Simulation summary

With PET-OMat-S (machine-learned potential), we obtain for Ti<sub>5</sub>GaSb<sub>2</sub> (space group I4/mcm) (remark: without LO-TO splitting) a highest-frequency Γ mode without LO–TO splitting of 317 cm⁻¹.